First-principles data

With r²SCAN, we obtain for IrCu3 (R-3m) a volume of 12.4 Å³/atom. With r2SCAN+U, we obtain for orthorhombic AgNiAuO4 (Imma, no. 74) a states at the Fermi level of 0.38 per eV per atom. With r²SCAN, we obtain for Ti3Nb3Pt2 (R32) an elastic constant (C11) of 321 GPa, an elastic constant (C12) of 128 GPa, an elastic constant (C13) of 143 GPa, an elastic constant (C33) of 308 GPa, an elastic constant (C44) of 113 GPa and an elastic constant (C14) of 22.9 GPa. Calculations on tetragonal MoFeCoNi (I-4m2, no. 119) with r2SCAN + SOC yield a magnetic anisotropy constant of 0.82 MJ/m³, a magnetic anisotropy energy of 0.12 meV per magnetic atom, a magnetic anisotropy field of 2.9 T, a magnetic hardness parameter of 1.41, a bound on the energy product of 103 kJ/m³ and a spin magnetisation of 0.72 T.